r2SCAN run on Cs₄KMg₃F₁₂ [No. 229] finished: CIE L* = 20, CIELAB red-green coordinate a* = -1, yellowness (b*) = -3, chroma (C*_ab) = 3